Calculated properties

According to HSE06, CaFeCoP2 (I-4m2) (remark: without LO-TO splitting) has a highest-frequency Γ mode without LO–TO splitting of 399 cm-1.